[hybrid DFT (HSE06)] orthorhombic La2AlSi in Amm2, #38, (010)-oriented surface, 11.2 Å film: density of states within about 0.2 eV of the Fermi level = 0.770 states/eV per atom
[HSEsol] hcp Al in P63/mmc, #194, Ge_Al, 2.08% Ge: density of states within about 0.4 eV of the Fermi level = 0.388 states/eV per atom